Calculated properties

When dmap adsorbed on Al-terminated θ-CuAl2(001) precovered with 2.7 dmap per nm² (1.83 nm² cell, dmap: 1-dimethylamino-2-propoxide) is calculated with rev-vdW-DF2 (remark: the surface itself rearranges; the layer rearranges into a higher form than its reference, and a lower one may exist; the search may have missed a lower arrangement of the layer), the net Bader charge of the adsorbate is -0.88 e, the work function change upon adsorption, ΔΦ is -0.08 eV and the largest harmonic frequency of the adsorbed species is 3049 cm-1. When CF3COOH on amorphous SiO2 with 4.1 OH/nm² (non-dissociative adsorption, θ = 0.69 nm⁻²) is calculated with r2SCAN+rVV10 (remark: one small patch, and a learned potential made the glass; the surface is metastable, as it has a lower form), the net Bader charge of the adsorbate is -0.03 e and the adsorption-induced vacuum level shift is 0.03 eV. We ran r2SCAN+rVV10 on H2S/anatase-TiO2(101), clean surface (non-dissociative adsorption, θ = 0.86 nm⁻²) and found that its net Bader charge of the adsorbate is 0.08 e and its adsorption-induced vacuum level shift is -0.22 eV. We ran r2SCAN+rVV10 on acetone adsorbed on Ru(0001), with a quarter layer of O in hcp hollows (2×2) (coverage 0.99 per nm², intact) and found that its net Bader charge of the adsorbate is 0.03 e and its adsorption-induced work function change is -1.44 eV. We ran r2SCAN+rVV10 on NH3 adsorbed at a hydroxylated wurtzite ZnO(0001) surface bearing 5.6 OH in bridging sites per nm² (non-dissociative adsorption, θ = 0.92 nm⁻²) (remark: the slab has an unscreened polarization field; a bond of the surface opens) and found that its net Bader charge of the adsorbate is 0.10 e and its adsorption-induced vacuum level shift is 0.97 eV. We ran rev-vdW-DF2 on MoI2 adsorbed on Mo(110) precovered with 6.2 O per nm² (1.12 nm² cell) (remark: the layer rearranges into a higher form than its reference, and a lower one may exist) and found that its net Bader charge of the adsorbate is -0.51 e, its work function change upon adsorption, ΔΦ is -0.60 eV and its largest harmonic frequency of the adsorbed species is 204 cm-1. We ran rev-vdW-DF2 on AlH(N(CH3)2) adsorbed on Al-terminated Al3Ti(110) and found that its net Bader charge of the adsorbate is -0.50 e, its work-function difference between the surface with and without the adsorbate, one adsorbate per 1.4 nm² is -0.25 eV and its largest harmonic frequency of the adsorbed species is 2978 cm-1. When RuO4 adsorption on AlN(0001) covered by NH2 on 0.75 and NH3 on 0.25 of the top Al atoms (non-dissociative adsorption, θ = 1.00 nm⁻²) is calculated with r2SCAN+rVV10 (remark: the gap nearly closes, so it's sensitive to the cell and method; the slab has an unscreened polarization field), the net Bader charge of the adsorbate is -0.20 e and the adsorption-induced vacuum level shift is 0.54 eV.